DFT results

hexagonal In₂SnAs (P6₃/mmc); DFT-LDA (remark: doubtful: it includes the strain energy of another functional's geometry); ΔE_f -0.01 eV per atom